At the r2SCAN meta-GGA level, FeNi4Cd (space group F-43m) shows a formation enthalpy of 0.08 eV atom⁻¹.
At the r2SCAN meta-GGA level, AgCr<sub>2</sub>F<sub>7</sub> (space group #62) shows a shear modulus of 33 GPa and a Young's modulus of 81 GPa.
At the r2SCAN meta-GGA level, W<sub>2</sub>AlSi<sub>3</sub> (space group #99) shows a density of 9.59 g cm⁻³, a formation energy with respect to competing phases of 11 meV atom⁻¹, an E<sub>coh</sub> per atom of 5.86 eV atom⁻¹ and a DOS(E<sub>F</sub>) of 0.32 per eV per atom.
At the r2SCAN meta-GGA level, the point defect H<sub>i</sub> in Mo<sub>2</sub>TcGe<sub>3</sub>Si<sub>3</sub> (space group #67) shows a binding energy of an extra hydrogen atom to the host lattice of -1.33 eV, an excess volume of the cell with one added H atom over the pristine cell of 6.8 Å^3 and a H-induced change in net cell magnetic moment (one atom added) of 0.00 μB.
At the HSE06 hybrid DFT level, Hf2SnO5 (space group P21/c) shows a computed energy gap of 3.14 eV.
At the r2SCAN meta-GGA level, Ta12Au6N5 (space group C2/m) shows a shear modulus of 79 GPa and a Young's modulus of 213 GPa.
According to r2SCAN meta-GGA, the (112) surface of MgPt2Zn (space group I4/mmm) (remark: on (112), O next to Mg and Zn, H to Pt) has a r2SCAN final-state (FS) energy of H<sub>2</sub>O split into neighbouring adsorbates of -0.74 eV.
At the HSE06 hybrid DFT level, CuIrO<sub>2</sub> (space group #166) shows a computed energy gap of 2.47 eV.
At the RPBE level, TbFeSi (space group #129) (compare: mixture) (remark: 4f moments left out) shows a highest RPBE on-site magnetic moment of 0.00 μB.
According to r2SCAN meta-GGA, Ni<sub>9</sub>Si<sub>16</sub> (space group #225) has a magnetic moment of 0.00 μB/atom.
According to r2SCAN+rVV10, W5Mo3TcSb (space group Cmcm) has a formation enthalpy of 0.04 eV atom⁻¹.
According to HSE06 hybrid DFT, SrCaS2 (space group R-3m) has a computed energy gap of 3.41 eV.